First-principles data

amorphous InGaZnO4, In atom (neighbours O at 2.05, 2.07, 2.13, 2.29 and 2.45 Å; nearest metal Zn at 3.17 Å; 2.66 Å from the defect) at an O vacancy holding two H (charge +1; as two H on metals; the missing O was bonded to 1 Ga and 3 Zn; nearest metals Zn at 1.8 Å, Zn at 1.9 Å, Zn at 2.6 Å, Ga at 3.1 Å and In at 3.4 Å) by r2SCAN meta-GGA (remark: a learned potential made the glass; the structure isn't a minimum in HSE06; this method's Ga and In couplings were 30 to 70% too small in two measured radicals; the isotropic part lacks core polarization; this form is never the stable one in HSE06) → A_iso(¹¹⁵In) -72.6 MHz, ¹¹⁵In A-tensor principal value (smallest by absolute value) -70.5 MHz, intermediate-magnitude principal value of the ¹¹⁵In hyperfine tensor -73.3 MHz, A_max(¹¹⁵In) (hyperfine principal value of largest magnitude) -73.9 MHz